First-principles data

compound; case; method; remark; result
(100)-(2×1) Si0.5Ge0.5 with one Cl on each dimer atom; etch step (*Ge)(*Si)(*SiCl)GeCl + Cl(g) → (*Ge)(*SiCl)GeCl2 + *Si• (Cl• breaking the Ge-Si back bond, from the Ge side), at a site where one Ge atom starts bonded to Cl at 2.16, Si at 2.41, Si at 2.47, Ge at 2.44 Å, 1.22 nm² cell; rev-vdW-DF2//r2SCAN+rVV10; "not checked against measurements; its electronic state is in doubt; one random arrangement of the alloy; other bonds change too; without the halogen atom's spin-orbit coupling"; reaction energy with the separated reactants as the zero of energy -1.33 eV
reaction H2* → 2 H* on Al-terminated Al3Ti(110) precovered with 8.6 CH3 per nm²; 1.4 nm² of surface per periodic cell; RPBE//rev-vdW-DF2; "not checked against measurements; the surface itself rearranges; the layer rearranges into a lower form than its reference; the layer has a lower arrangement that the search missed; the layer is metastable"; reaction energy with each species adsorbed separately -0.21 eV
(2×1) oxygen-covered Mo(110) surface at half-monolayer coverage in threefold sites; reaction MoO2Cl2 → MoO2Cl* + Cl* (dissociative adsorption), cell cross-section 1.12 nm² parallel to the surface; RPBE//r2SCAN+rVV10; not checked against measurements; reaction energy at the most stable site found, from separated reactants to product -0.48 eV
reaction Pt(CH3)2(cod)* → Pt(CH3)(cod)* + CH3* on Pt(111); cod: 1,5-cyclooctadiene; optB88-vdW//rev-vdW-DF2; this method puts whole depositions too far uphill; reaction energy with each species adsorbed separately -0.59 eV
Al(CH3)ClI* → AlClI* + CH3* on aluminum-terminated D0₂₃-phase ZrAl3(110); -; rev-vdW-DF2; this method puts whole depositions too far uphill; reaction energy with each species adsorbed separately 0.20 eV
decomposition of chemisorbed or physisorbed CH3N(CH2)CHCH to surface-bound CH3N(CH)CHCH and H on Co/Si-terminated CoSi2(110); -; optB88-vdW//rev-vdW-DF2; not checked against measurements; reaction energy with each species adsorbed separately 0.07 eV
reaction HfCp2(NH)Cl* → HfCp2(NH)* + Cl* on Hf/N-terminated HfN(100); -; rev-vdW-DF2; "this method puts whole depositions too far uphill; an adsorbate's ring lies on the surface, and has nearly left its metal"; reaction energy with each species adsorbed separately -0.46 eV
amorphous GeS2; reaction Ge-S + H2 → Ge-H + H-S of one molecule with one Ge-S bond, mean over 3 typical bonds; r2SCAN+rVV10; "this method missed its lab check on reaction energies; a learned potential made the glass"; energy change on reaction, starting from the free gas and the gas-free glass (negative when favoured) 0.39 eV
bare β-Si3N4(10-10); etch step F2(g) → 2 F (each on 1 Si), with the surface's N-Si and N-Si and N-Si parted (F2 breaking its F-F bond), 1.32 nm² cell; HSE06-D3(BJ)//r2SCAN+rVV10; not checked against measurements; product energy minus the sum of the isolated reactant energies -10.83 eV
OH-terminated α-cristobalite SiO2(101) with 4.9 OH nm⁻² as single silanols; "reaction La-O-H* + SiH(NMe2)3 → La-O-SiH(NMe2)2* + HNMe2 (next cycle's ligand exchange; following O-H* + LaCp3 → O-La(C5H5)2* + CpH and then O-La(C5H5)2* + H2O → O-La(C5H5)(OH)* + CpH and then O-La(C5H5)(OH)* + H2O → O-La(OH)2* + CpH; the grafted La is bonded to two O and two OH of the surface), calculated in a cell of 1.63 square nanometers"; rev-vdW-DF2//r2SCAN+rVV10; "not checked against measurements; the by-product is still bonded; the reference surface relaxed to a lower form; the starting fragment isn't quite the equation's"; "reaction energy from isolated reactants to adsorbed products (before desorption) -1.47 eV; gaseous product desorption energy 0.59 eV"
reaction W((CH3)3CN)2(N(CH3)2)2* + H* → W((CH3)3CN)2(N(CH3)2)* + HN(CH3)2* on Si-terminated tetragonal WSi2(112); -; r2SCAN+rVV10//rev-vdW-DF2; this method puts whole depositions too far uphill; reaction energy with each species adsorbed separately -0.72 eV
the reaction SiH3Cl* → SiH2Cl* + H* on Ni/Si-terminated NiSi(111) precovered with 2.6 PF3 per nm²; 1.16 nm² cell; RPBE//rev-vdW-DF2; "not checked against measurements; an adsorbed state may be short-lived"; reaction energy with each species adsorbed separately -1.24 eV
reaction IrCp(CO)* → Ir(Cp)* + CO* on Ir(100); -; RPBE//rev-vdW-DF2; "this method puts whole depositions too far uphill; an adsorbate's ring lies on the surface, and has nearly left its metal"; reaction energy with each species adsorbed separately -0.95 eV
otherwise adsorbate-free InN(10-10) surface; reaction CH3* + H* → CH4(g) (recombinative desorption) at two top atoms that face each other across a trough (In-CH3 and N-H), cell cross-section 1.61 nm² parallel to the surface; HSE06-D3(BJ)//r2SCAN+rVV10; not checked against measurements; "ΔE_rxn (separated products) 1.31 eV; ΔE(ads. products), pre-desorption reaction energy 1.02 eV; product desorption energy 0.29 eV"
reaction of adsorbed Al(N(CH3)2)3 with adsorbed CuCl to Al(N(CH3)2)3Cl* + Cu* on η2 phase CuAl(001), Al/Cu-terminated, axes b < c < a; -; r2SCAN+rVV10//rev-vdW-DF2; this method puts whole depositions too far uphill; reaction energy with each species adsorbed separately 0.03 eV
AlF3/α-AlF3(01-12) with one AlF3 unit added; "ligand transfer F* + Al(CH3)3 → CH3* + AlF(CH3)2, which hands CH3 to the added Al atom (originally bonded to 5 F; already with 2 CH3 in place of as many F), simulation cell with a 1.92 nm² cross-section parallel to the surface"; r2SCAN+rVV10; "not checked against measurements; other bonds change too; the product has a lower form"; "energy of reaction between the separated reactants and the separated products 1.35 eV; E_des of the gaseous product 2.49 eV"
the reaction cyclo[CH(SiI)CHCHCHCH]* → (Cp)* + SiI* on Si-terminated ZrSi2(021) (axes c < a < b); -; rev-vdW-DF2; not checked against measurements; reaction energy with each species adsorbed separately -0.56 eV
reaction Sc(cyclo[CCHCHCHCH])(Cp)* → Sc(Cp)* + cyclo[CCHCHCHCH]* on Sc/Si-terminated ScSi(010) (axes c < a < b); -; RPBE//rev-vdW-DF2; this method puts whole depositions too far uphill; reaction energy with each species adsorbed separately 1.25 eV
Si(100)-(2×1) slab fully F-capped at the dimers, one F per dimer atom; "etch step F(g) → F (on its neighbour Si), with the surface's Si-Si parted (the first reaction of F• near the Si-Si dimer bond of (*O)(*Si)(*SiF)SiF; O inserted in one of its back bonds), simulation cell with a 1.18 nm² cross-section parallel to the surface"; r2SCAN+rVV10; "not checked against measurements; its electronic state is in doubt"; reaction energy with the separated reactants as the zero of energy -3.69 eV
clean Si(001)-2×1 at an in-plane strain of +1.5%; reaction Sn (adatom) + Si (top layer) → Sn (top layer) + Si (adatom) (an adatom's exchange into the top layer), cell cross-section 2.44 nm² parallel to the surface; RPBE//r2SCAN+rVV10; not checked against measurements; ΔrE 0.23 eV
the reaction cyclo[CH2CH2CHCHCH]* → CpH* + H* on Al-terminated NiAl(100); -; r2SCAN+rVV10//rev-vdW-DF2; not checked against measurements; reaction energy with each species adsorbed separately -0.35 eV
conversion of Ta(CH3O)5(NH2)* + H* to Ta(CH3O)4(NH2)* + CH3OH* on the N termination of ε-TaN(10-11); -; RPBE//rev-vdW-DF2; "this method puts whole depositions too far uphill; a bond is so stretched that an adsorbate may be little more than its pieces"; reaction energy with each species adsorbed separately -0.48 eV
hydroxylated α-Al2O3(0001) slab bearing 15.3 bridge-bonded OH per nm²; etch step *Al + *OH + HF(g) + HF(g) → *Al-F + HF(g) + H2O(g) (HF turning OH into H2O, with a second HF as the proton's relay), simulation cell with a 1.37 nm² cross-section parallel to the surface; RPBE//r2SCAN+rVV10; "not checked against measurements; a surface atom is also pulled from its site"; "energy of reaction between the separated reactants and the separated products 0.87 eV; reaction energy from the separated reactants to the adsorbed products, before desorption -0.04 eV"
bare (10-10) surface of wurtzite ZnO; "etch step *OH + *OH → *O + H2O(g) (H2O forming from OH and a neighbouring OH; once the site has reacted with 2 HF), computational cell spanning 1.34 nm² in the surface plane"; r2SCAN+rVV10; "not checked against measurements; the initial surface may have a lower form"; "ΔE_rxn (to separated products) 2.17 eV; ΔE (adsorbed products, before desorption) 0.58 eV"